[DFT (r2SCAN)] HfZrO4 [Pc], C on O's site next to La on Zr's site, polar orthorhombic phase, Hf and Zr in alternate (001) planes, charge +1, at a 4-fold site of O, C1 symmetry (remark: the structure may be metastable in r2SCAN): average C–O bond length over 2 bonds to the defect C = 1.505 Å, total spin magnetic moment = 0 μ_B